DFT results

Within LAK on r²SCAN geometries, crystalline germanium (Fd-3m) with 3.4×10²⁰ cm⁻³ of magnesium impurities occupying 0.781% of the lattice sites (non-SOC calculation, ordered array of neutral impurities, host at its undoped r2SCAN lattice constants, conduction band edge defined at L) (remark: not checked against measurements) is found to have a shift of the valence band edge on doping (aligned at the host's cores) of 0.154 eV, a spectral weight kept by the valence band edge of 80 %, a share of the valence band edge on Mg of 1.4 %, a shift of the conduction band edge on doping (aligned at the host's cores) of 0.037 eV, a spectral weight kept by the conduction band edge of 95 % and a share of the conduction band edge on Mg of 0.0 %. Within TASK on r²SCAN geometries, Si3Ge (P-4m2) with Tl on 4.17% of the Si sites (1.5×10²¹ cm⁻³) (ordered alloy, periodic array of neutral dopants, site beside 2 Si and 2 Ge, at the undoped r2SCAN lattice, site symmetry mm2, no spin-orbit coupling) (remark: not checked against measurements; another form is close in energy, and other methods may prefer it) is found to have a shift of the valence band edge on doping (aligned at the host's cores) of 0.362 eV, a spectral weight kept by the valence band edge of 80 %, a share of the valence band edge on Tl of 10 %, a shift of the conduction band edge on doping (aligned at the host's cores) of 0.109 eV, a spectral weight kept by the conduction band edge of 95 % and a share of the conduction band edge on Tl of 1.8 %. 2H-MoS$_2$ (P63/mmc) substitutionally doped with vanadium to 5.8×10²⁰ cm⁻³ (3.12% of the molybdenum sites) (layered bulk, neutral dopants in a periodic supercell, undoped r2SCAN+rVV10 lattice parameters, without SOC) was studied in HSE06 on r²SCAN+rVV10 geometries (remark: not checked against measurements), where its shift of the valence band edge on doping (aligned at the host's cores) equals 0.129 eV, its spectral weight kept by the valence band edge equals 96 %, its share of the valence band edge on V equals 5.0 %, its shift of the conduction band edge on doping (aligned at the host's cores) equals 0.034 eV, its spectral weight kept by the conduction band edge equals 99 % and its share of the conduction band edge on V equals 1.1 %. 2H-WSe2 (P63/mmc) with S on 6.25% of the Se sites (2.0×10²¹ cm⁻³) (bulk layered crystal, periodic array of neutral dopants, at the undoped r2SCAN+rVV10 lattice, no spin-orbit coupling) was studied in LAK on r²SCAN+rVV10 geometries (remark: not checked against measurements), where its shift of the valence band edge on doping (aligned at the host's cores) equals 0.016 eV, its spectral weight kept by the valence band edge equals 100 %, its share of the valence band edge on S equals 2.3 %, its shift of the conduction band edge on doping (aligned at the host's cores) equals 0.013 eV, its spectral weight kept by the conduction band edge equals 97 % and its share of the conduction band edge on S equals 1.4 %. S-doped 2H-MoTe$_2$ (P63/mmc, 6.25% of Te sites substituted, 1.6×10²¹ cm⁻³) (layered bulk, neutral dopants in a periodic supercell, undoped r2SCAN+rVV10 lattice parameters, without SOC) was studied in TASK on r²SCAN+rVV10 geometries (remark: not checked against measurements), where its shift of the valence band edge on doping (aligned at the host's cores) equals 0.071 eV, its spectral weight kept by the valence band edge equals 93 %, its share of the valence band edge on S equals 4.1 %, its shift of the conduction band edge on doping (aligned at the host's cores) equals 0.074 eV, its spectral weight kept by the conduction band edge equals 79 % and its share of the conduction band edge on S equals 0.9 %. Within HSE06 on r²SCAN geometries, chlorine-doped GaAs (F-43m) with a dopant concentration of 6.9×10²⁰ atoms/cm³ (3.12% of the arsenic replaced) (neutral dopants in a periodic supercell, undoped r2SCAN lattice parameters, C$_{2v}$ site symmetry, without SOC) (remark: not checked against measurements) is found to have a shift of the valence band edge on doping (aligned at the host's cores) of -0.058 eV, a spectral weight kept by the valence band edge of 88 %, a share of the valence band edge on Cl of 0.9 %, a shift of the conduction band edge on doping (aligned at the host's cores) of 0.058 eV, a spectral weight kept by the conduction band edge of 79 % and a share of the conduction band edge on Cl of 0.1 %. AlSb (F-43m) with C on 1.56% of the Al sites (2.7×10²⁰ cm⁻³) (periodic array of neutral dopants, at the undoped r2SCAN+rVV10 lattice, no spin-orbit coupling) was studied in LAK on r²SCAN geometries (remark: not checked against measurements), where its shift of the valence band edge on doping (aligned at the host's cores) equals 0.004 eV, its spectral weight kept by the valence band edge equals 98 %, its share of the valence band edge on C equals 0.3 %, its spin splitting of the valence band edge (minority minus majority) equals 0.007 eV, its shift of the conduction band edge on doping (aligned at the host's cores) equals -0.007 eV and its spectral weight kept by the conduction band edge equals 82 %. Ti-substituted 3C-SiC (F-43m) at a doping level of 3.0×10²¹ atoms/cm³ (6.25% of Si lattice positions) (neutral dopants arranged periodically, fixed undoped r2SCAN cell, without spin-orbit interaction) was studied in LAK on r²SCAN geometries (remark: not checked against measurements), where its shift of the valence band edge on doping (aligned at the host's cores) equals -0.208 eV, its spectral weight kept by the valence band edge equals 93 %, its share of the valence band edge on Ti equals 4.7 %, its shift of the conduction band edge on doping (aligned at the host's cores) equals -0.030 eV, its spectral weight kept by the conduction band edge equals 84 % and its share of the conduction band edge on Ti equals 13 %. Within LAK on r²SCAN+rVV10 geometries, 2H-phase MoTe$_2$ (P63/mmc) with 4.17% Hf-for-Mo substitution (dopant concentration 5.4×10²⁰ cm⁻³) (bulk van der Waals crystal, ordered neutral dopants, lattice fixed at undoped-host r2SCAN+rVV10 values, mm2 (C2v) site, without spin-orbit coupling) (remark: not checked against measurements; another form is close in energy, and other methods may prefer it) is found to have a shift of the valence band edge on doping (aligned at the host's cores) of 0.080 eV, a spectral weight kept by the valence band edge of 71 %, a share of the valence band edge on Hf of 2.4 %, a spin splitting of the valence band edge (minority minus majority) of 0.213 eV, a shift of the conduction band edge on doping (aligned at the host's cores) of 0.030 eV and a spectral weight kept by the conduction band edge of 91 %. InP (space group F-43m) doped with Hg to 1.2×10²¹ cm⁻³ (6.25% substitution of In) (neutral dopants in a periodic supercell, lattice constants fixed at the undoped r2SCAN+rVV10 values, without SOC) was studied in LAK on r²SCAN geometries (remark: not checked against measurements), where its shift of the valence band edge on doping (aligned at the host's cores) equals 0.201 eV, its spectral weight kept by the valence band edge equals 91 %, its share of the valence band edge on Hg equals 6.4 %, its shift of the conduction band edge on doping (aligned at the host's cores) equals 0.049 eV, its spectral weight kept by the conduction band edge equals 100 % and its share of the conduction band edge on Hg equals 2.5 %. GaAlAs$_2$:Se (P-4m2, [Se] = 6.8×10²⁰ cm⁻³, 3.12% of As sites) (atomically ordered alloy, neutral dopants on a regular lattice, r2SCAN cell of the dopant-free crystal, SOC off) was studied in HSE06 on r²SCAN geometries (remark: not checked against measurements), where its shift of the valence band edge on doping (aligned at the host's cores) equals -0.068 eV, its spectral weight kept by the valence band edge equals 98 %, its share of the valence band edge on Se equals 1.5 %, its shift of the conduction band edge on doping (aligned at the host's cores) equals -0.088 eV, its spectral weight kept by the conduction band edge equals 95 % and its share of the conduction band edge on Se equals 2.2 %. Within TASK on r²SCAN geometries, MgZnO$_2$ (Pmc21) with In replacing 6.25% of the Zn atoms, i.e. 1.3×10²¹ In atoms per cm³ (atomically ordered alloy, neutral dopants on a regular lattice, r2SCAN cell of the dopant-free crystal, SOC off) (remark: not checked against measurements) is found to have a shift of the valence band edge on doping (aligned at the host's cores) of -0.042 eV, a spectral weight kept by the valence band edge of 95 %, a share of the valence band edge on In of 0.1 %, a shift of the conduction band edge on doping (aligned at the host's cores) of -0.339 eV, a spectral weight kept by the conduction band edge of 94 % and a share of the conduction band edge on In of 13 %. lithium-doped ZnSe (F-43m) with a dopant concentration of 6.9×10²⁰ atoms/cm³ (3.12% of the zinc replaced) (neutral dopants arranged periodically, fixed undoped r2SCAN cell, without spin-orbit interaction) was studied in HSE06 on r²SCAN geometries (remark: not checked against measurements), where its shift of the valence band edge on doping (aligned at the host's cores) equals 0.071 eV, its spectral weight kept by the valence band edge equals 98 %, its share of the valence band edge on Li equals 0.4 %, its shift of the conduction band edge on doping (aligned at the host's cores) equals 0.106 eV, its spectral weight kept by the conduction band edge equals 97 % and its share of the conduction band edge on Li equals 0.3 %. Within LAK on r²SCAN geometries, GaAs (F-43m) with B on 3.12% of the Ga sites (6.9×10²⁰ cm⁻³) (periodic array of neutral dopants, at the undoped r2SCAN lattice, no spin-orbit coupling) (remark: not checked against measurements) is found to have a shift of the valence band edge on doping (aligned at the host's cores) of 0.001 eV, a spectral weight kept by the valence band edge of 98 %, a share of the valence band edge on B of 0.4 %, a shift of the conduction band edge on doping (aligned at the host's cores) of -0.146 eV, a spectral weight kept by the conduction band edge of 77 % and a share of the conduction band edge on B of 4.5 %. heavily selenium-doped SnO$_2$ (P42/mnm) with 1.04% oxygen-site substitution (5.7×10²⁰ cm⁻³) (neutral-dopant supercell, cell held at the pristine r2SCAN lattice, mirror-only site symmetry, spin-orbit coupling omitted) was studied in LAK on r²SCAN geometries (remark: not checked against measurements; another form is close in energy, and other methods may prefer it), where its shift of the valence band edge on doping (aligned at the host's cores) equals -0.039 eV, its spectral weight kept by the valence band edge equals 91 %, its share of the valence band edge on Se equals 0.8 %, its shift of the conduction band edge on doping (aligned at the host's cores) equals 0.060 eV, its spectral weight kept by the conduction band edge equals 98 % and its share of the conduction band edge on Se equals 0.9 %. BP (F-43m) with Se on 6.25% of the P sites (2.7×10²¹ cm⁻³) (periodic array of neutral dopants, at the undoped r2SCAN lattice, no spin-orbit coupling) was studied in TASK on r²SCAN geometries (remark: not checked against measurements), where its shift of the valence band edge on doping (aligned at the host's cores) equals -0.153 eV, its spectral weight kept by the valence band edge equals 98 %, its share of the valence band edge on Se equals 3.1 %, its shift of the conduction band edge on doping (aligned at the host's cores) equals -0.163 eV, its spectral weight kept by the conduction band edge equals 97 % and its share of the conduction band edge on Se equals 5.8 %. Within DFT-r2SCAN, In2O3 (Ia-3) with B on 6.25% of the In sites (1.9×10²¹ cm⁻³) (periodic array of neutral dopants, site beside 6 O, at the undoped r2SCAN lattice, site symmetry 1, no spin-orbit coupling) (remark: not checked against measurements; another form is close in energy, and other methods may prefer it) is found to have a shift of the valence band edge on doping (aligned at the host's cores) of 0.045 eV, a spectral weight kept by the valence band edge of 63 %, a share of the valence band edge on B of 0.0 %, a shift of the conduction band edge on doping (aligned at the host's cores) of 0.090 eV, a spectral weight kept by the conduction band edge of 89 % and a share of the conduction band edge on B of 0.6 %. Within DFT-r2SCAN, Zn$_2$SnO$_4$ (P$_{4122}$) with 25% of the Sn sites occupied by Hf (3.1×10²¹ cm⁻³) (neutral dopants arranged periodically, fixed undoped r2SCAN cell, without spin-orbit interaction) (remark: not checked against measurements) is found to have a shift of the valence band edge on doping (aligned at the host's cores) of -0.019 eV, a spectral weight kept by the valence band edge of 98 %, a share of the valence band edge on Hf of 0.3 %, a shift of the conduction band edge on doping (aligned at the host's cores) of 0.289 eV, a spectral weight kept by the conduction band edge of 92 % and a share of the conduction band edge on Hf of 1.8 %. Zn$_2$SnO$_4$ (P$_{4122}$) with 12.5% of the Zn sites occupied by Ta (3.1×10²¹ cm⁻³) (ordered neutral dopants, site CN = 6 (O neighbors), undoped-host lattice (r2SCAN), site sym. 1, w/o SOC) was studied in DFT-r2SCAN (remark: not checked against measurements; its carriers are neither clearly free nor bound), where its shift of the valence band edge on doping (aligned at the host's cores) equals -0.104 eV, its spectral weight kept by the valence band edge equals 66 %, its share of the valence band edge on Ta equals 0.4 % and its spin splitting of the valence band edge (minority minus majority) equals 0.012 eV. Within DFT-r2SCAN, the P63mc phase of ZnO incorporating 1.2×10²¹ Tl atoms per cm³ in place of 2.78% of its Zn atoms (neutral dopants arranged periodically, fixed undoped r2SCAN cell, without spin-orbit interaction) (remark: not checked against measurements; its carriers are neither clearly free nor bound) is found to have a shift of the valence band edge on doping (aligned at the host's cores) of 0.000 eV, a spectral weight kept by the valence band edge of 95 %, a share of the valence band edge on Tl of 0.2 % and a spin splitting of the valence band edge (minority minus majority) of 0.008 eV. Within LAK on r²SCAN geometries, InAlP$_2$ (P-4m2) with 6.25% of the P sites occupied by S (1.4×10²¹ cm⁻³) (atomically ordered alloy, neutral dopants on a regular lattice, r2SCAN cell of the dopant-free crystal, SOC off) (remark: not checked against measurements) is found to have a shift of the valence band edge on doping (aligned at the host's cores) of -0.107 eV, a spectral weight kept by the valence band edge of 94 %, a share of the valence band edge on S of 1.8 %, a shift of the conduction band edge on doping (aligned at the host's cores) of -0.072 eV, a spectral weight kept by the conduction band edge of 88 % and a share of the conduction band edge on S of 4.6 %. rutile GeO2 (P42/mnm) with Ta on 6.25% of the Ge sites (2.2×10²¹ cm⁻³) (periodic array of neutral dopants, at the undoped r2SCAN lattice, no spin-orbit coupling) was studied in HSE06 on r²SCAN geometries (remark: not checked against measurements), where its shift of the valence band edge on doping (aligned at the host's cores) equals -0.024 eV, its spectral weight kept by the valence band edge equals 99 %, its share of the valence band edge on Ta equals 0.1 %, its spin splitting of the valence band edge (minority minus majority) equals -0.004 eV, its shift of the conduction band edge on doping (aligned at the host's cores) equals 0.281 eV and its spectral weight kept by the conduction band edge equals 91 %. Within DFT-r2SCAN, GaSb (space group F-43m) doped with Ge to 1.1×10²¹ cm⁻³ (6.25% substitution of Sb) (neutral dopants in a periodic supercell, lattice constants fixed at the undoped r2SCAN+rVV10 values, without SOC) (remark: not checked against measurements) is found to have a shift of the valence band edge on doping (aligned at the host's cores) of 0.099 eV, a spectral weight kept by the valence band edge of 99 %, a share of the valence band edge on Ge of 4.1 %, a shift of the conduction band edge on doping (aligned at the host's cores) of 0.038 eV, a spectral weight kept by the conduction band edge of 99 % and a share of the conduction band edge on Ge of 3.2 %. Within DFT-r2SCAN, AlN (P63mc) with Se on 2.78% of the N sites (1.3×10²¹ cm⁻³) (periodic array of neutral dopants, at the undoped r2SCAN lattice, site symmetry m, no spin-orbit coupling) (remark: not checked against measurements) is found to have a shift of the valence band edge on doping (aligned at the host's cores) of 0.035 eV, a spectral weight kept by the valence band edge of 88 %, a share of the valence band edge on Se of 8.5 % and a spin splitting of the valence band edge (minority minus majority) of 0.012 eV.